DFT results

When Li diffusing along the Σ11 (113)[1-10] STGB of fcc Rh is calculated with DFT-PBEsol (remark: the same calculation in r2SCAN missed its lab check), the total activation energy for diffusion along [1-10] is 2.64 eV, the total activation energy for diffusion along [33-2] is 3.37 eV, the minimum activation energy over directions, referenced to bulk diffusion is -1.14 eV and the activation energy of the triple product sδD_gb minus that of bulk diffusion (easiest direction) is -1.30 eV.

We ran DFT-PBEsol on Si diffusion along the (11-22)[1-100] symmetric tilt grain boundary in hcp Ru (remark: the same calculation in r2SCAN missed its lab check) and found that its total activation energy for diffusion along [1-100] is 4.02 eV, its total activation energy for diffusion along [11-2-3] is 3.75 eV, its minimum activation energy over directions, referenced to bulk diffusion is -0.87 eV and its activation energy of the triple product sδD_gb minus that of bulk diffusion (easiest direction) is -1.22 eV.